DFT results

compound  symmetry  case  theory  density of states within about 0.4 eV of the Fermi level [states/eV per atom]
Co<sub>2</sub>MoVSi<sub>2</sub>  Pmn2<sub>1</sub>  -  GGA-PBEsol  0.737
Ti<sub>2</sub>CN  P4/mmm  niobium substituting for titanium (next to 2 C and 4 N), 1 in every 16 substituted  r²SCAN  0.303
Y<sub>2</sub>C<sub>2</sub>IBr  -  sulfur substituting for bromine in a sheet, 1 in every 4 substituted  r²SCAN  0.223
InMg  Cmmm  cadmium substituting for magnesium, biaxial ε<sub>∥</sub> = -2% in (110) ({100} in cubic indices), 1/16 substitution  GGA-PBE  0.410
Cu<sub>6</sub>RhIr  P-6m2  neutral antisite iridium on the copper sublattice (site 1 of 2), calculated in a cell of 24 atoms  r²SCAN  0.818
B1 zirconium(III) nitride  -  -  TPSS  0.321
ZrHf<sub>5</sub>N<sub>6</sub>  P-6m2  boron substituting for nitrogen (site 1 of 3), 16.7% B-doped  rSCAN  0.322
WTaN<sub>2</sub>  Pmm2  neutral missing tantalum atom, calculated in a cell of 32 atoms  r²SCAN  0.257